{"compound": "CaRbCl3(1 0 0) surface", "space_group": "P4/mbm", "system": "slab thickness = 3.7 Å", "method": "hybrid DFT (HSE06)", "surface energy [J/m2]": 0.26}
{"compound": "HgAg2GeS2Se2(1 1 0) surface", "space_group": "Fmm2", "system": "slab thickness = 8.6 Å", "method": "PET-MAD-S 1.6 (machine-learned potential)", "surface energy [J/m2]": 0.49}
{"compound": "Ga3ZnLa(0 0 1) surface", "space_group": "P21/m", "system": "slab thickness = 5.7 Å", "method": "HISS", "remark": "doubtful: it includes the strain energy of another functional's geometry", "surface energy [J/m2]": 0.65}
{"compound": "CdScCsCl6(11-20) surface", "space_group": "P312", "system": "slab thickness = 6.7 Å", "method": "MS-PBEl", "remark": "doubtful: it includes the strain energy of another functional's geometry", "surface energy [J/m2]": 0.10}
{"compound": "NiNbGe(0 0 1) surface", "space_group": "I4/mmm", "system": "slab thickness = 19.3 Å", "method": "PET-OMat-S (machine-learned potential)", "surface energy [J/m2]": 1.79}
{"compound": "CsKPdH4", "space_group": "I-4m2", "system": "(100) surface, 15.2 Å film", "method": "hybrid DFT (HSE06)", "surface energy [J/m2]": 0.14}
{"compound": "PbLiCsSe2(1 0 0) surface", "space_group": "C2/m", "system": "slab thickness = 7.6 Å", "method": "HSE03+SOC", "remark": "doubtful: it includes the strain energy of another functional's geometry", "surface energy [J/m2]": 0.03}
{"compound": "Ga2V2O7", "space_group": "C2/m", "system": "(010) surface, 12.8 Å film", "method": "r²SCAN+rVV10", "surface energy [J/m2]": 1.20}
{"compound": "AgSn", "space_group": "I4/m", "system": "(100) surface, 10.6 Å film", "method": "DFT (r2SCAN)", "surface energy [J/m2]": 0.57}
{"compound": "ordered Cd0.4Hg0.6S0.2Te0.8(0 1 0) surface", "space_group": "Cm", "system": "slab thickness = 6.8 Å", "method": "DFT (r2SCAN)", "surface energy [J/m2]": 0.22}
{"compound": "CoTiP(0 0 1) surface", "space_group": "Pnma", "system": "slab thickness = 13.5 Å", "method": "DFT-LDA", "remark": "doubtful: it includes the strain energy of another functional's geometry", "surface energy [J/m2]": 3.19}
{"compound": "Ga2IrSc(0 0 1) surface", "space_group": "P21/m", "system": "slab thickness = 4.8 Å", "method": "BEEF-vdW", "remark": "doubtful: it includes the strain energy of another functional's geometry", "surface energy [J/m2]": 1.21}
{"compound": "Al", "space_group": "P4132", "system": "(001) surface, 5.2 Å film", "method": "CHGNet 0.3.0 (machine-learned potential)", "surface energy [J/m2]": 0.53, "experiment": "Al (Fm-3m): mean surface energy 0.98 J/m²"}
{"compound": "AlGa4N3P2(1 0 0) surface", "space_group": "C2", "system": "slab thickness = 11.5 Å", "method": "PBEsol+D3", "remark": "doubtful: it includes the strain energy of another functional's geometry", "surface energy [J/m2]": 2.25}
{"compound": "IrCo2Pt", "space_group": "P4/nmm", "system": "(100) surface, 5.6 Å film", "method": "DFT (PBEsol)", "surface energy [J/m2]": 2.76}
{"compound": "Rh3La2Ge(10-10) surface", "space_group": "P63/mmc", "system": "slab thickness = 4.9 Å", "method": "DFT (PBEsol)", "surface energy [J/m2]": 1.42}
{"compound": "AuSr2Sb(1 1 0) surface", "space_group": "Fm-3m", "system": "slab thickness = 8.2 Å", "method": "DFT (r2SCAN)", "surface energy [J/m2]": 0.57}
{"compound": "MoTiHf2N2(0 1 0) surface", "space_group": "Amm2", "system": "slab thickness = 14.9 Å", "method": "DFT (r2SCAN)", "surface energy [J/m2]": 2.60}
{"compound": "Al5Ti2(1 0 0) surface", "space_group": "C2/m", "system": "slab thickness = 5.7 Å", "method": "DFT-LDA", "remark": "doubtful: it includes the strain energy of another functional's geometry", "surface energy [J/m2]": 2.06}
{"compound": "NiCo2Ta(1 0 0) surface", "space_group": "I-4m2", "system": "slab thickness = 7.2 Å", "method": "vdW-DF-cx", "remark": "doubtful: it includes the strain energy of another functional's geometry", "surface energy [J/m2]": 3.43}
{"compound": "InAuCa(1 0 0) surface", "space_group": "Pnma", "system": "slab thickness = 14.6 Å", "method": "WC", "remark": "doubtful: it includes the strain energy of another functional's geometry", "surface energy [J/m2]": 1.07}
{"compound": "In2AlAs3", "space_group": "C2", "system": "(100) surface, 6.3 Å film", "method": "BLYP", "remark": "doubtful: it includes the strain energy of another functional's geometry", "surface energy [J/m2]": 0.48}
{"compound": "Ge6SiC", "space_group": "Cm", "system": "(010) surface, 7.5 Å film", "method": "DFT (PBEsol)", "surface energy [J/m2]": 0.79}
{"compound": "orthorhombic PdGe(1 1 0) surface", "system": "slab thickness = 6.1 Å", "method": "DFT (r2SCAN)", "surface energy [J/m2]": 1.27}